Simulation summary

| Formula | Space group | System | Functional | Computed energy gap Eg of the framework with all H atoms removed [eV] |
|---|---|---|---|---|
| La2Al3GeH2 | P1 | element: H | r²SCAN | 0.00 |
| H3 Sb1 Ti3 | Pm-3n | element: H | r²SCAN | 0.00 |